{"compound": "triclinic Al1 Ga1 Se3 Te1 Zn1", "space_group": "P1, No. 1", "system": "CB electrons", "method": "r2SCAN + spin-orbit coupling", "Seebeck coefficient (1e+18 cm⁻³ doping, 900 K) [μV K⁻¹]": -625, "Seebeck coefficient (1e+19 cm⁻³ doping, 900 K) [μV K⁻¹]": -428, "Seebeck coefficient (1e+20 cm⁻³ doping, 900 K) [μV K⁻¹]": -244, "Seebeck coefficient (1e+21 cm⁻³ doping, 900 K) [μV K⁻¹]": -112}
{"compound": "cubic cesium hexaiodotellurate(IV)", "space_group": "Fm-3m, No. 225", "system": "free holes", "method": "r2SCAN + spin-orbit coupling", "remark": "The undoped crystal's own electrons and holes change the coefficient by 10 μV/K or more up to 10¹⁸ per cm³ at 900 K, and the second set's often at heavier doping and lower temperature too. Those values hang on the gap, and on giving electrons and holes the same relaxation time. r2SCAN usually makes a gap too narrow. HSE06 gives these bands a gap of 1.58 eV", "Seebeck coefficient (1e+18 cm⁻³ doping, 900 K) [μV K⁻¹]": 650, "Seebeck coefficient (1e+19 cm⁻³ doping, 900 K) [μV K⁻¹]": 560, "Seebeck coefficient (1e+20 cm⁻³ doping, 900 K) [μV K⁻¹]": 363, "Seebeck coefficient (1e+21 cm⁻³ doping, 900 K) [μV K⁻¹]": 164}
{"compound": "orthorhombic Ba1 Mg1 Si1", "space_group": "Pnma, No. 62", "system": "CB electrons", "method": "r2SCAN + spin-orbit coupling", "remark": "The undoped crystal's own electrons and holes change the coefficient by 10 μV/K or more up to 10¹⁸ per cm³ at 300 K, up to 10¹⁹ at 600 K and up to 10²⁰ at 900 K, and the second set's often at heavier doping and lower temperature too. Those values, of which some even have their sign reversed, hang on the gap, and on giving electrons and holes the same relaxation time. r2SCAN usually makes a gap too narrow. HSE06 gives these bands a gap of 0.37 eV", "Seebeck coefficient (1e+18 cm⁻³ doping, 900 K) [μV K⁻¹]": 19, "Seebeck coefficient (1e+19 cm⁻³ doping, 900 K) [μV K⁻¹]": -24, "Seebeck coefficient (1e+20 cm⁻³ doping, 900 K) [μV K⁻¹]": -200, "Seebeck coefficient (1e+21 cm⁻³ doping, 900 K) [μV K⁻¹]": -106}
{"compound": "Er2O2Se", "space_group": "P-3m1", "system": "electrons", "method": "r2SCAN + spin-orbit coupling", "Seebeck coefficient (1e+18 cm⁻³ doping, 900 K) [μV K⁻¹]": -656, "Seebeck coefficient (1e+19 cm⁻³ doping, 900 K) [μV K⁻¹]": -458, "Seebeck coefficient (1e+20 cm⁻³ doping, 900 K) [μV K⁻¹]": -266, "Seebeck coefficient (1e+21 cm⁻³ doping, 900 K) [μV K⁻¹]": -105}
{"compound": "BaTiN2", "space_group": "P4/nmm", "system": "electrons", "method": "r2SCAN + spin-orbit coupling", "remark": "The undoped crystal's own electrons and holes change the coefficient by 10 μV/K or more up to 10¹⁸ per cm³ at 900 K, and the second set's often at heavier doping and lower temperature too. Those values hang on the gap, and on giving electrons and holes the same relaxation time. r2SCAN usually makes a gap too narrow. HSE06 gives these bands a gap of 1.74 eV", "Seebeck coefficient (1e+18 cm⁻³ doping, 900 K) [μV K⁻¹]": -455, "Seebeck coefficient (1e+19 cm⁻³ doping, 900 K) [μV K⁻¹]": -356, "Seebeck coefficient (1e+20 cm⁻³ doping, 900 K) [μV K⁻¹]": -162}
{"compound": "monoclinic As4 Ba2 Ca1 Ga2", "space_group": "C2/m, No. 12", "system": "free holes", "method": "r2SCAN + spin-orbit coupling", "remark": "The undoped crystal's own electrons and holes change the coefficient by 10 μV/K or more up to 10¹⁸ per cm³ at 300 K, up to 10²⁰ at 600 K and up to 10²⁰ at 900 K, and the second set's often at heavier doping and lower temperature too. Those values, of which some even have their sign reversed, hang on the gap, and on giving electrons and holes the same relaxation time. r2SCAN usually makes a gap too narrow. HSE06 gives these bands a gap of 0.52 eV", "Seebeck coefficient (1e+18 cm⁻³ doping, 900 K) [μV K⁻¹]": -84, "Seebeck coefficient (1e+19 cm⁻³ doping, 900 K) [μV K⁻¹]": -60, "Seebeck coefficient (1e+20 cm⁻³ doping, 900 K) [μV K⁻¹]": 144, "Seebeck coefficient (1e+21 cm⁻³ doping, 900 K) [μV K⁻¹]": 123}
{"compound": "cubic C1 In1 Y3", "space_group": "Pm-3m, No. 221", "system": "CB electrons", "method": "r2SCAN + spin-orbit coupling", "remark": "The undoped crystal's own electrons and holes change the coefficient by 10 μV/K or more up to 10²⁰ per cm³ at 300 K, up to 10²⁰ at 600 K and up to 10²¹ at 900 K, and the second set's often at heavier doping and lower temperature too. Those values hang on the overlap, and on giving electrons and holes the same relaxation time. r2SCAN can close a real gap. HSE06 gives these bands no gap", "Seebeck coefficient (1e+18 cm⁻³ doping, 900 K) [μV K⁻¹]": -22, "Seebeck coefficient (1e+19 cm⁻³ doping, 900 K) [μV K⁻¹]": -24, "Seebeck coefficient (1e+20 cm⁻³ doping, 900 K) [μV K⁻¹]": -44, "Seebeck coefficient (1e+21 cm⁻³ doping, 900 K) [μV K⁻¹]": -91}
{"compound": "monoclinic niobium(IV) bromide", "space_group": "C2/m, No. 12", "system": "CB electrons", "method": "r2SCAN + spin-orbit coupling", "remark": "The undoped crystal's own electrons and holes change the coefficient by 10 μV/K or more up to 10¹⁸ per cm³ at 900 K, and the second set's often at heavier doping and lower temperature too. Those values hang on the gap, and on giving electrons and holes the same relaxation time. r2SCAN usually makes a gap too narrow. HSE06 gives these bands a gap of 1.75 eV", "Seebeck coefficient (1e+18 cm⁻³ doping, 900 K) [μV K⁻¹]": -559, "Seebeck coefficient (1e+19 cm⁻³ doping, 900 K) [μV K⁻¹]": -516, "Seebeck coefficient (1e+20 cm⁻³ doping, 900 K) [μV K⁻¹]": -327, "Seebeck coefficient (1e+21 cm⁻³ doping, 900 K) [μV K⁻¹]": -132}
{"compound": "KSCN", "space_group": "Pbcm", "system": "holes", "method": "HSE06 + spin-orbit coupling", "Seebeck coefficient (1e+18 cm⁻³ doping, 900 K) [μV K⁻¹]": 751, "Seebeck coefficient (1e+19 cm⁻³ doping, 900 K) [μV K⁻¹]": 553, "Seebeck coefficient (1e+20 cm⁻³ doping, 900 K) [μV K⁻¹]": 355, "Seebeck coefficient (1e+21 cm⁻³ doping, 900 K) [μV K⁻¹]": 163}
{"compound": "hexagonal Ga1 In1 O7 Zn4", "space_group": "P6₃/mmc, No. 194", "system": "free holes", "method": "r2SCAN + spin-orbit coupling", "Seebeck coefficient (1e+18 cm⁻³ doping, 900 K) [μV K⁻¹]": 776, "Seebeck coefficient (1e+19 cm⁻³ doping, 900 K) [μV K⁻¹]": 579, "Seebeck coefficient (1e+20 cm⁻³ doping, 900 K) [μV K⁻¹]": 381, "Seebeck coefficient (1e+21 cm⁻³ doping, 900 K) [μV K⁻¹]": 185}
{"compound": "orthorhombic Bi1 Ca2 Mg1 Sb1", "space_group": "Cmc2₁, No. 36", "system": "free holes", "method": "HSE06 + spin-orbit coupling", "Seebeck coefficient (1e+18 cm⁻³ doping, 900 K) [μV K⁻¹]": 36, "Seebeck coefficient (1e+19 cm⁻³ doping, 900 K) [μV K⁻¹]": 232, "Seebeck coefficient (1e+20 cm⁻³ doping, 900 K) [μV K⁻¹]": 140}
{"compound": "CsSnSe3", "space_group": "P-1", "system": "holes", "method": "r2SCAN + spin-orbit coupling", "remark": "The undoped crystal's own electrons and holes change the coefficient by 10 μV/K or more up to 10¹⁸ per cm³ at 900 K, and the second set's often at heavier doping and lower temperature too. Those values hang on the gap, and on giving electrons and holes the same relaxation time. r2SCAN usually makes a gap too narrow. HSE06 gives these bands a gap of 1.89 eV", "Seebeck coefficient (1e+18 cm⁻³ doping, 900 K) [μV K⁻¹]": 735, "Seebeck coefficient (1e+19 cm⁻³ doping, 900 K) [μV K⁻¹]": 562, "Seebeck coefficient (1e+20 cm⁻³ doping, 900 K) [μV K⁻¹]": 365, "Seebeck coefficient (1e+21 cm⁻³ doping, 900 K) [μV K⁻¹]": 176}
{"compound": "monoclinic Ca1 Ge2 Mg1 O6", "space_group": "C2/c, No. 15", "system": "free holes", "method": "HSE06 + spin-orbit coupling", "Seebeck coefficient (1e+18 cm⁻³ doping, 900 K) [μV K⁻¹]": 800, "Seebeck coefficient (1e+19 cm⁻³ doping, 900 K) [μV K⁻¹]": 602, "Seebeck coefficient (1e+20 cm⁻³ doping, 900 K) [μV K⁻¹]": 404, "Seebeck coefficient (1e+21 cm⁻³ doping, 900 K) [μV K⁻¹]": 208}
{"compound": "berlinite (aluminium orthophosphate)", "space_group": "P3₁21, No. 152", "system": "CB electrons", "method": "HSE06 + spin-orbit coupling", "Seebeck coefficient (1e+18 cm⁻³ doping, 900 K) [μV K⁻¹]": -549, "Seebeck coefficient (1e+19 cm⁻³ doping, 900 K) [μV K⁻¹]": -352, "Seebeck coefficient (1e+20 cm⁻³ doping, 900 K) [μV K⁻¹]": -167}
{"compound": "trigonal ordered InSe₀.₅S₀.₅", "space_group": "P3m1, No. 156", "system": "free holes", "method": "r2SCAN + spin-orbit coupling", "remark": "The undoped crystal's own electrons and holes change the coefficient by 10 μV/K or more up to 10¹⁸ per cm³ at 900 K, and the second set's often at heavier doping and lower temperature too. Those values hang on the gap, and on giving electrons and holes the same relaxation time. r2SCAN usually makes a gap too narrow. HSE06 gives these bands a gap of 1.04 eV", "Seebeck coefficient (1e+18 cm⁻³ doping, 900 K) [μV K⁻¹]": 323, "Seebeck coefficient (1e+19 cm⁻³ doping, 900 K) [μV K⁻¹]": 444, "Seebeck coefficient (1e+20 cm⁻³ doping, 900 K) [μV K⁻¹]": 256, "Seebeck coefficient (1e+21 cm⁻³ doping, 900 K) [μV K⁻¹]": 93}
{"compound": "cubic dicalcium stannide", "system": "free holes", "method": "r2SCAN + spin-orbit coupling", "remark": "The undoped crystal's own electrons and holes change the coefficient by 10 μV/K or more up to 10¹⁸ per cm³ at 600 K and up to 10²⁰ at 900 K, and the second set's often at heavier doping and lower temperature too. Those values, of which some even have their sign reversed, hang on the gap, and on giving electrons and holes the same relaxation time. r2SCAN usually makes a gap too narrow. HSE06 gives these bands a gap of 0.93 eV", "Seebeck coefficient (1e+18 cm⁻³ doping, 900 K) [μV K⁻¹]": -352, "Seebeck coefficient (1e+19 cm⁻³ doping, 900 K) [μV K⁻¹]": 42, "Seebeck coefficient (1e+20 cm⁻³ doping, 900 K) [μV K⁻¹]": 477, "Seebeck coefficient (1e+21 cm⁻³ doping, 900 K) [μV K⁻¹]": 297}
{"compound": "Zn3MoN4", "space_group": "Pmn21", "system": "holes", "method": "HSE06 + spin-orbit coupling", "Seebeck coefficient (1e+18 cm⁻³ doping, 900 K) [μV K⁻¹]": 730, "Seebeck coefficient (1e+19 cm⁻³ doping, 900 K) [μV K⁻¹]": 533, "Seebeck coefficient (1e+20 cm⁻³ doping, 900 K) [μV K⁻¹]": 339, "Seebeck coefficient (1e+21 cm⁻³ doping, 900 K) [μV K⁻¹]": 171}
{"compound": "Lu2O2S", "space_group": "P-3m1", "system": "electrons", "method": "HSE06 + spin-orbit coupling", "Seebeck coefficient (1e+18 cm⁻³ doping, 900 K) [μV K⁻¹]": -645, "Seebeck coefficient (1e+19 cm⁻³ doping, 900 K) [μV K⁻¹]": -448, "Seebeck coefficient (1e+20 cm⁻³ doping, 900 K) [μV K⁻¹]": -262, "Seebeck coefficient (1e+21 cm⁻³ doping, 900 K) [μV K⁻¹]": -115}
{"compound": "rhombohedral Na1 Sm1 Te2", "space_group": "R-3m, No. 166", "system": "free holes", "method": "r2SCAN + spin-orbit coupling", "remark": "The undoped crystal's own electrons and holes change the coefficient by 10 μV/K or more up to 10¹⁸ per cm³ at 900 K, and the second set's often at heavier doping and lower temperature too. Those values hang on the gap, and on giving electrons and holes the same relaxation time. r2SCAN usually makes a gap too narrow. In the DFT code and without spin-orbit coupling, HSE06 gives these bands a gap of 1.72 eV", "Seebeck coefficient (1e+18 cm⁻³ doping, 900 K) [μV K⁻¹]": 597, "Seebeck coefficient (1e+19 cm⁻³ doping, 900 K) [μV K⁻¹]": 423, "Seebeck coefficient (1e+20 cm⁻³ doping, 900 K) [μV K⁻¹]": 237, "Seebeck coefficient (1e+21 cm⁻³ doping, 900 K) [μV K⁻¹]": 80}
{"compound": "monoclinic N1 P1 Sr2 Zn1", "space_group": "P2₁/m, No. 11", "system": "CB electrons", "method": "r2SCAN + spin-orbit coupling", "remark": "The undoped crystal's own electrons and holes change the coefficient by 10 μV/K or more up to 10¹⁸ per cm³ at 900 K, and the second set's often at heavier doping and lower temperature too. Those values hang on the gap, and on giving electrons and holes the same relaxation time. r2SCAN usually makes a gap too narrow. HSE06 gives these bands a gap of 1.69 eV", "Seebeck coefficient (1e+18 cm⁻³ doping, 900 K) [μV K⁻¹]": -674, "Seebeck coefficient (1e+19 cm⁻³ doping, 900 K) [μV K⁻¹]": -520, "Seebeck coefficient (1e+20 cm⁻³ doping, 900 K) [μV K⁻¹]": -324, "Seebeck coefficient (1e+21 cm⁻³ doping, 900 K) [μV K⁻¹]": -137}
{"compound": "monoclinic Au1 K1 O8 S2", "space_group": "C2/c, No. 15", "system": "free holes", "method": "HSE06 + spin-orbit coupling", "remark": "The holes are so heavy that they may hop rather than move in bands, which the calculation assumes", "Seebeck coefficient (1e+18 cm⁻³ doping, 900 K) [μV K⁻¹]": 784, "Seebeck coefficient (1e+19 cm⁻³ doping, 900 K) [μV K⁻¹]": 586, "Seebeck coefficient (1e+20 cm⁻³ doping, 900 K) [μV K⁻¹]": 386, "Seebeck coefficient (1e+21 cm⁻³ doping, 900 K) [μV K⁻¹]": 182}
{"compound": "tetragonal CsPb₂Cl₅", "system": "free holes", "method": "HSE06 + spin-orbit coupling", "Seebeck coefficient (1e+18 cm⁻³ doping, 900 K) [μV K⁻¹]": 807, "Seebeck coefficient (1e+19 cm⁻³ doping, 900 K) [μV K⁻¹]": 609, "Seebeck coefficient (1e+20 cm⁻³ doping, 900 K) [μV K⁻¹]": 410, "Seebeck coefficient (1e+21 cm⁻³ doping, 900 K) [μV K⁻¹]": 207}
{"compound": "monoclinic B1 F1 K1 O4 P1", "space_group": "Cc, No. 9", "system": "free holes", "method": "HSE06 + spin-orbit coupling", "remark": "The holes are so heavy that they may hop rather than move in bands, which the calculation assumes", "Seebeck coefficient (1e+18 cm⁻³ doping, 900 K) [μV K⁻¹]": 896, "Seebeck coefficient (1e+19 cm⁻³ doping, 900 K) [μV K⁻¹]": 698, "Seebeck coefficient (1e+20 cm⁻³ doping, 900 K) [μV K⁻¹]": 500, "Seebeck coefficient (1e+21 cm⁻³ doping, 900 K) [μV K⁻¹]": 301}
{"compound": "rhombohedral Bi1 Ca1 La1 Te1", "space_group": "R3m, No. 160", "system": "free holes", "method": "HSE06 + spin-orbit coupling", "Seebeck coefficient (1e+18 cm⁻³ doping, 900 K) [μV K⁻¹]": -89, "Seebeck coefficient (1e+19 cm⁻³ doping, 900 K) [μV K⁻¹]": -42, "Seebeck coefficient (1e+20 cm⁻³ doping, 900 K) [μV K⁻¹]": 144, "Seebeck coefficient (1e+21 cm⁻³ doping, 900 K) [μV K⁻¹]": 67}